Computed values

1. amorphous In-Ga-Zn oxide (In:Ga:Zn = 2:1:1), In atom (neighbours O at 2.10, 2.14, 2.19 and 2.25 Å; H at 1.83 Å; nearest metal Ga at 3.17 Å; 1.83 Å from the defect) at an O vacancy holding one H (charge +1; as H on metal; the missing O was bonded to 2 In and 1 Ga; nearest metals In at 2.1 Å, In at 2.1 Å, Ga at 2.8 Å, Zn at 3.7 Å and Ga at 3.9 Å): r2SCAN ΔSCF (remark: not checked against measurements; a learned potential made the glass; includes a lasting rearrangement of the glass; without the cell's charged background, about 0.2 eV higher per unit of positive charge) In 3d core-level shift (CLS) from the mean In binding energy in the pristine film 0.32 eV
2. non-crystalline In–Ga–Zn oxide with [In]:[Ga]:[Zn] = 4:2:3, In atom (with a share of the trapped electrons; neighbours O at 2.11, 2.15, 2.27 and 2.45 Å; nearest metal Ga at 2.71 Å; 1.77 Å from the defect) at an O vacancy holding one H (charge -1; as H on metal; the missing O was bonded to 1 In, 1 Ga and 1 Zn; nearest metals Ga at 1.4 Å, In at 1.8 Å, Zn at 2.2 Å, In at 3.2 Å and Zn at 3.3 Å): LAK ΔSCF on r2SCAN geometries (remark: not checked against measurements; a learned potential made the glass; it may ionize in a larger cell; metals trap two of the electrons, and in HSE06 such forms are almost never as stable as charge +1; without the cell's charged background, about 0.2 eV higher per unit of positive charge) In 3d core-level shift (CLS) from the mean In binding energy in the pristine film -0.41 eV
3. amorphous In-Ga-Zn oxide (In:Ga:Zn = 1:4:1), In atom (neighbours O at 2.01, 2.11, 2.11, 2.14 and 2.24 Å; nearest metal Zn at 3.17 Å; 2.41 Å from the defect) at interstitial H (charge +1; as a hydroxyl; nearest metals In at 2.4 Å, Ga at 2.5 Å, Ga at 2.6 Å, Ga at 2.8 Å and Ga at 3.0 Å): LAK ΔSCF on r2SCAN geometries (remark: not checked against measurements; a learned potential made the glass; without the cell's charged background, about 0.2 eV higher per unit of positive charge) In 3d core-level shift (CLS) from the mean In binding energy in the pristine film 0.26 eV
4. amorphous InGaZnO4 with a low mass density of 4.75 g cm⁻³, In atom (with a share of the trapped electrons; neighbours O at 2.04, 2.12 and 2.17 Å; nearest metal In at 2.77 Å; 2.07 Å from the defect) at an O vacancy (charge 0; the missing O was bonded to 2 In and 1 Zn; nearest metals In at 2.1 Å, In at 2.2 Å, Zn at 2.5 Å, Zn at 2.8 Å and Zn at 3.6 Å): r2SCAN ΔSCF (remark: not checked against measurements; a learned potential made the glass) In 3d core-level shift (CLS) from the mean In binding energy in the pristine film 0.16 eV